Calculated properties

DFT (r2SCAN) gives Ti<sub>2</sub>TaSn in Cmcm an elastic tensor component C<sub>44</sub> of 45.9 GPa, an elastic tensor component C<sub>55</sub> of 60.1 GPa and an elastic tensor component C<sub>66</sub> of 74.2 GPa. DFT (r2SCAN) gives TaNb2W3 in P4/mmm an elastic tensor component C<sub>11</sub> of 384 GPa, an elastic tensor component C<sub>12</sub> of 178 GPa, an elastic tensor component C<sub>13</sub> of 179 GPa, an elastic tensor component C<sub>33</sub> of 383 GPa, an elastic tensor component C<sub>44</sub> of 59.3 GPa and an elastic tensor component C<sub>66</sub> of 60.9 GPa.